First-principles data

Crystal & Symmetry & Functional & Remark & Magnetization M [μB per atom] \\
\hline
Ca2SnO4 & Pbam & r²SCAN & - & 0.00 \\
ordered Hf$_{0.5}$Ti$_{0.5}$NiGe & P-4m2 & r²SCAN & - & 0.00 \\
CuBe$_{30}$BSe$_{32}$ & P-42m & HSE & - & 0.00 \\
Mg$_2$SnS$_2$Cl$_4$ & P-3m1 & r²SCAN+rVV10 & - & 0.00 \\
Tb$_2$MgGe$_2$ & P4/mbm & r²SCAN & 4f moments left out & 0.00 \\
BaAu$_{11}$Sn & C2/m & r²SCAN & - & 0.00 \\
AcTe & Pm-3m & r²SCAN & - & 0.34 \\
ordered Ge$_{0.5}$Si$_{0.5}$O$_2$ & P3$_1$21 & r²SCAN & - & 0.00 \\
Sc3SiC3 & P63mc & r²SCAN & - & 0.00 \\
BaSrGaSbO$_6$ & F-43m & HSE & - & 0.00 \\
CrB-type niobium monoboride & - & r²SCAN & - & 0.00 \\
ordered SrSn$_{0.5}$Ge$_{0.5}$O$_3$ & I4/m & HSE & - & 0.00 \\
CsTlBr$_3$ & Fm-3m & r²SCAN+rVV10 & - & 0.00 \\
ZrSnTe$_3$ & Fddd & HSE & - & 0.00 \\
CsHf$_6$(CN$_2$)$_2$F$_{21}$ & C2/m & r²SCANh & - & 0.00 \\
TiFeB & P-62m & r²SCAN & - & 0.00 \\
NbC (niobium carbide) & P6$_3$/mmc & r²SCAN & - & 0.00 \\
Ba$_6$IrO$_2$ & C2/c & r²SCAN+rVV10 & - & 0.07 \\
NiRhO$_3$ & R-3 & r²SCAN & - & 0.60 \\
Zn$_3$TeS$_2$ & Cmc2$_1$ & r²SCAN+rVV10 & - & 0.00 \\
LiInTi$_2$O$_6$ & R32 & r²SCAN & - & 0.00 \\
HgBe4I10 & I-4 & r²SCAN & - & 0.00 \\
LuPd$_2$Ag$_2$ & C2/m & r²SCAN & - & 0.00 \\
Cu$_5$Sc$_3$Se$_7$ & P3 & r²SCAN+rVV10 & - & 0.00 \\